{"formula": "BaZnSiO4 (barium zinc orthosilicate)", "sg": "P6_3", "xc": "DFT-r2SCAN", "calculated bandgap energy [eV]": 4.3}
{"formula": "GaPSr", "sg": "P4/nmm", "xc": "DFT-r2SCAN", "average volume per atom [Å³/atom]": 27}
{"formula": "PrTiSbO6", "sg": "P312", "xc": "DFT-HSE06", "remark": "without spin-orbit coupling", "n-type Fermi surface complexity factor Nv*K* from HSE06": 1.1, "me* (HSE06, lightest direction) [m0]": 0.75, "HSE06 conduction-band effective mass in the heavy-mass direction [m0]": 2.91, "smallest HSE06 direct gap between the first and second conduction bands near the band edge [eV]": 0.76, "assured Nv*K* for electrons (HSE06)": 1.1, "assured HSE06 electron DOS effective mass [m0]": 1.08}
{"formula": "LiNbO6U", "sg": "P2_1/c", "xc": "DFT-r2SCAN", "self-trapped electron level depth [eV]": 1.29, "self-trapping energy EST for electrons [eV]": 0.55}